DFT results

crystal	case	method	remark	A_iso(33S) of the atom with the highest spin population, q = +5 [MHz]
O vacancy with added S near the amorphous HfO2/amorphous SiO2 interface	1.2 Å into the a-HfO2 from interface 1	HSE06	one site in one model; the defect moves or rebonds away from this site; this method missed its lab check	47.6